DFT results

formula & symmetry & theory & formation energy from the elements [eV per atom] \\
\hline
NaYVWO₆ & #4 & r²SCANh & -2.84 \\
K₃NaTa₄O₁₂ & #229 & DFT-r2SCAN & -2.91 \\
Zr₂Nb₆MoPb & #123 & DFT-r2SCAN & -0.05 \\
Ni₃InGa₂ & #123 & DFT-PBEsol & -0.33 \\
Mn₄Al₃Si₅ & #99 & DFT-r2SCAN & -0.24 \\
Bi2AsTe2SI3 & P3m1 & rev-vdW-DF2 & -0.28 \\
MgZnSc₆Ti₈N₁₆ & #16 & DFT-r2SCAN & -1.84 \\
YCuPO & #129 & DFT-r2SCAN & -1.94 \\
Re₂IrB₆ & #63 & DFT-r2SCAN & -0.34 \\
Li₆Al₅NbO₁₂ & #160 & DFT-r2SCAN & -2.90 \\
NiGaSi & F-43m & DFT-r2SCAN & -0.35 \\
TlAlO₃ & #194 & DFT-r2SCAN & -1.95 \\
BeP₂ & #14 & DFT-r2SCAN & -0.35 \\
Rb₂SnCl₂F₂ & #62 & r²SCAN+rVV10 & -2.34 \\
Cs₃AsTe₄ & #62 & r²SCANh & -0.84 \\
LiBa₂ReN₄ & #11 & DFT-r2SCAN & -1.00 \\
Cu₉Cd₃SnSb₃S₁₃ & #146 & DFT-HSE06 & -0.43 \\
BaAgScTe₃ & #63 & DFT-r2SCAN & -1.34 \\
ordered GaTe₀.₅Se₀.₅ & #186 & r²SCAN+D4 & -0.52 \\
NdZn2GaGe & I4mm & DFT-r2SCAN & -0.52 \\
Na₇Au₉S₈ & #5 & DFT-PBEsol & -0.56 \\
LiVFe2Si2 & P-3m1 & DFT-r2SCAN & -0.24 \\
AgVO₃ & #6 & r²SCAN+U & -1.67 \\
Ba₃AlSb₃ & #64 & r²SCAN+rVV10 & -1.14 \\
SiTe₂ & #72 & DFT-r2SCAN & -0.08 \\
HfZr3Mn4Fe16 & P-43m & DFT-r2SCAN & -0.12 \\
Li₃ScAt₆ & #12 & r²SCAN+rVV10 & -1.13 \\
Sc4GaS3 & Pm-3m & DFT-r2SCAN & -1.74 \\
InVO₄ & #141 & DFT-r2SCAN & -2.22 \\
YNi₄In₃O₁₄ & #166 & r²SCAN+U & -1.52 \\
In3S4 & R-3m & DFT-r2SCAN & -0.69 \\
PtCu₆ & #166 & DFT-r2SCAN & -0.05 \\